We ran WC on a (001)-oriented surface of tetragonal Ti3CN2 [I4/mmm] (film 12.7 angstroms in thickness) and found that its DOS within ~0.2 eV of EF is 0.356 states/eV per atom.
When the (100) surface of Cd5SSe4 [Imm2] (4.3 Å film) is calculated with PBE, the specific surface energy is 0.23 J m-2.
When a sheet of Ge4Se3S is calculated with HSE06, the theoretical band-gap energy is 1.40 eV.
We ran PBE on rhombohedral AlScY2O6 [R-3] and found that its average ε∞ is 4.445, its long-wavelength index of refraction (isotropic average) is 2.108 and its optical birefringence (extraordinary minus ordinary) is -0.132.
We ran PBEsol on a (010)-oriented surface of orthorhombic AgAu2 [Immm] (film 8.2 angstroms in thickness) and found that its average nearest-neighbor distance ⟨dNN⟩ is 2.842 Å, its vertical distance between the film's topmost and bottommost nuclei is 6.063 Å and its min. internuclear distance is 2.823 Å.
When the point defect Mo_Ta in cubic TaRuBa2O6 [Fm-3m] (1 of 4 replaced) is calculated with revTPSS (remark: doubtful: it includes the strain energy of another functional's geometry), the energy of substitution is 3.00 eV.
We ran SCAN on triclinic Si5C3 [P1] and found that its DOS within ~0.4 eV of EF is 0.099 states/eV per atom.
We ran SevenNet-l3i5 (machine-learned potential) on GaAlAsSb [Pm] and found that its formation energy is -0.27 eV per atom.
We ran PBEsol+D3 on the point defect Zn_Cu in roquesite (copper indium sulfide) (1 of 8 replaced) and found that its theoretical E_gap (HOMO-LUMO) is 0.000 eV.
We ran PBE on trigonal SnSiC2 [P3m1] and found that its average volume per atom is 13.4 Å^3/atom.
When the point defect Zn_Ge in monoclinic Ti2SiGe [P2/m] (biaxially strained by +1.5% in the ordered crystal's own (001) plane, 1 out of 6) is calculated with PBE, the DOS within ~0.4 eV of EF is 0.622 states/eV per atom.
We ran LDA on a (010)-oriented surface of monoclinic SnSi2CGe2 [Cm] (film 3.7 angstroms in thickness) and found that its ionization potential (IP) is 4.94 eV.